First-principles data

formula	case	functional	remark	log10 of the uptake rate ratio of Si3N4 to SiO2 at 250 °C
amorphous Si3N4 with 4.3 NH2 and 4.3 NH per nm² versus amorphous SiO2 with 4.1 OH per nm²	initial uptake of MoCl5 after the inhibitor (dimethylamino)trimethylsilane (100 Pa; a full layer wherever it stays), precursor at 10 Pa	transition-state theory on rev-vdW-DF2//r2SCAN+rVV10 (no better than guessing on published processes)	this method missed its lab check on sticking probabilities; first steps on ideal surfaces, not a film's selectivity; one patch of a glass that a learned potential made; the slab has a lower form; this approach missed its lab check on selectivity	17.3